Within r²SCAN+rVV10 on r²SCAN geometries, a single interstitial Co atom in a-AlN (charge +1, mean over cells) (remark: not checked against measurements; a learned potential made the glass; a saddle is unconfirmed) is found to have a barrier to diffuse 10 Å from its lowest-energy site of 2.61 eV. a single interstitial W atom in a-Si3N4 (charge 0, mean over cells) was studied in PBEsol on r²SCAN geometries (remark: not checked against measurements; a learned potential made the glass; the guest binds to a flaw of the glass in some cells; a saddle is unconfirmed; a lower path may be missing; the glass settles at the lowest site, which raises the barrier), where its barrier to diffuse 10 Å from its lowest-energy site equals 4.83 eV. an extra W atom in amorphous SiOₓ with x = 1.5 (charge 0, mean over cells) was studied in r²SCAN+rVV10 on r²SCAN geometries (remark: not checked against measurements; the glass is a bond-switching model; an electronic state is unsure), where its barrier to diffuse 10 Å from its lowest-energy site equals 3.52 eV. Within HSE06 on r²SCAN geometries, a single interstitial Rh atom in a-MgSiO3 (charge +1, mean over cells) (remark: not checked against measurements; a learned potential made the glass; the glass settles at the lowest site, which raises the barrier) is found to have a barrier to diffuse 10 Å from its lowest-energy site of 2.35 eV. a single interstitial Mo atom in a-Al2SiO5 (charge +2, mean over cells) was studied in r²SCAN+rVV10 on r²SCAN geometries (remark: not checked against measurements; a learned potential made the glass; a lower path may be missing), where its barrier to diffuse 10 Å from its lowest-energy site equals 2.63 eV. an extra Co atom in amorphous GeO2 (charge 0, mean over cells) was studied in r²SCAN+rVV10 on r²SCAN geometries (remark: not checked against measurements; a learned potential made the glass; charge or spin leaves the guest in some cells), where its barrier to diffuse 10 Å from its lowest-energy site equals 2.73 eV. a single interstitial Co atom in a-Al2SiO5 (charge 0, mean over cells) was studied in PBEsol on r²SCAN geometries (remark: not checked against measurements; a learned potential made the glass), where its barrier to diffuse 10 Å from its lowest-energy site equals 2.05 eV. Within DD-PBE0 on r²SCAN geometries, an extra Mo atom in amorphous MgSiO3 (charge +1, mean over cells) (remark: not checked against measurements; a learned potential made the glass; an electronic state is unsure) is found to have a barrier to diffuse 10 Å from its lowest-energy site of 2.91 eV. Within r²SCAN+rVV10 on r²SCAN geometries, a single interstitial W atom in a-GeS2 (charge 0, mean over cells) (remark: not checked against measurements; a learned potential made the glass; a saddle is unconfirmed; the guest binds to a flaw of the glass in some cells; a lower path may be missing) is found to have a barrier to diffuse 10 Å from its lowest-energy site of 4.71 eV. Within DD-PBE0 on r²SCAN geometries, a single W impurity in organosilicate low-k glass (SiCOH) with one methyl group for each three Si (charge +1, mean over cells) (remark: not checked against measurements; the glass is a bond-switching model; charge or spin leaves the guest in some cells; an electronic state is unsure; a lower path may be missing; a saddle is unconfirmed) is found to have a barrier to diffuse 10 Å from its lowest-energy site of 2.87 eV. Within r²SCAN+rVV10 on r²SCAN geometries, an extra Mn atom in porous organosilicate glass (SiCOH) with two methyl groups to three Si (charge 0, mean over cells) (remark: not checked against measurements; the glass is a bond-switching model) is found to have a barrier to diffuse 10 Å from its lowest-energy site of 1.85 eV. a single interstitial Ca atom in a-LaAlO3 (charge +2, mean over cells) was studied in r²SCAN+rVV10 on r²SCAN geometries (remark: not checked against measurements; a learned potential made the glass), where its barrier to diffuse 10 Å from its lowest-energy site equals 3.26 eV. a single interstitial W atom in a-Zr2Al2O7 (charge 0, mean over cells) was studied in r²SCAN+rVV10 on r²SCAN geometries (remark: not checked against measurements; a learned potential made the glass; an electronic state is unsure; a lower path may be missing), where its barrier to diffuse 10 Å from its lowest-energy site equals 3.79 eV. Within PBEsol on r²SCAN geometries, a single interstitial Ta atom in a-SiO2 (charge +1, mean over cells) (remark: the same calculation in r2SCAN missed its lab check; a learned potential made the glass; a lower path may be missing; an electronic state is unsure) is found to have a barrier to diffuse 10 Å from its lowest-energy site of 3.62 eV. Within PBEsol on r²SCAN geometries, an extra Ag atom in fluorosilicate glass (SiOF) with 7% F (charge +1, mean over cells) (remark: not checked against measurements; the glass is a bond-switching model) is found to have a barrier to diffuse 10 Å from its lowest-energy site of 0.46 eV. Within HSE06 on r²SCAN geometries, a single interstitial Ru atom in a-Sc2O3 (charge +2, mean over cells) (remark: not checked against measurements; a learned potential made the glass; an electronic state is unsure; a lower path may be missing; the glass settles at the lowest site, which raises the barrier) is found to have a barrier to diffuse 10 Å from its lowest-energy site of 3.13 eV. an extra Ag atom in organosilicate low-k glass (SiCOH) with one methyl group bonded to each Si (charge 0, mean over cells) was studied in r²SCAN+rVV10 on r²SCAN geometries (remark: not checked against measurements; the glass is a bond-switching model), where its barrier to diffuse 10 Å from its lowest-energy site equals 0.39 eV. an extra Mg atom in amorphous silicon oxycarbide with 9% C and no H (charge 0, mean over cells) was studied in PBEsol on r²SCAN geometries (remark: not checked against measurements; the glass is a bond-switching model; a lower path may be missing; charge or spin leaves the guest in some cells), where its barrier to diffuse 10 Å from its lowest-energy site equals 2.72 eV. Within DFT-r2SCAN, a single interstitial Ca atom in a-ZrO2 (charge +2, mean over cells) (remark: not checked against measurements; a learned potential made the glass; a lower path may be missing) is found to have a barrier to diffuse 10 Å from its lowest-energy site of 4.14 eV. Within PBEsol on r²SCAN geometries, an extra Ga atom in amorphous SiO2 with one OH group to six Si (charge +1, mean over cells) (remark: not checked against measurements; the glass is a bond-switching model; a lower path may be missing) is found to have a barrier to diffuse 10 Å from its lowest-energy site of 0.92 eV. an extra W atom in organosilicate glass (SiCOH) with CH2 as a quarter of its bridges (charge 0, mean over cells) was studied in PBEsol on r²SCAN geometries (remark: not checked against measurements; the glass is a bond-switching model; an electronic state is unsure; a saddle is unconfirmed; a lower path may be missing), where its barrier to diffuse 10 Å from its lowest-energy site equals 3.40 eV. Within DD-PBE0 on r²SCAN geometries, an extra Cd atom in porous organosilicate glass (SiCOH) with two methyl groups to three Si (charge 0, mean over cells) (remark: not checked against measurements; the glass is a bond-switching model) is found to have a barrier to diffuse 10 Å from its lowest-energy site of 0.04 eV. an extra Rh atom in amorphous Al2SiO5 (charge +1, mean over cells) was studied in HSE06 on r²SCAN geometries (remark: not checked against measurements; a learned potential made the glass; an electronic state is unsure), where its barrier to diffuse 10 Å from its lowest-energy site equals 1.68 eV. Within DFT-r2SCAN, a single interstitial Ni atom in a-GeSe (charge +1, mean over cells) (remark: not checked against measurements; a learned potential made the glass; charge or spin leaves the guest in some cells) is found to have a barrier to diffuse 10 Å from its lowest-energy site of 1.35 eV. Within PBEsol on r²SCAN geometries, an extra Mo atom in amorphous La2Si2O7 (charge 0, mean over cells) (remark: not checked against measurements; a learned potential made the glass) is found to have a barrier to diffuse 10 Å from its lowest-energy site of 2.34 eV. Within DD-PBE0 on r²SCAN geometries, an extra Ni atom in amorphous silicon oxycarbide with 9% C and no H (charge 0, mean over cells) (remark: not checked against measurements; the glass is a bond-switching model; an electronic state is unsure) is found to have a barrier to diffuse 10 Å from its lowest-energy site of 2.40 eV. Within DD-PBE0 on r²SCAN geometries, a single interstitial Mo atom in a-Y2O3 (charge +3, mean over cells) (remark: not checked against measurements; a learned potential made the glass; a lower path may be missing; the glass settles at the lowest site, which raises the barrier) is found to have a barrier to diffuse 10 Å from its lowest-energy site of 4.64 eV.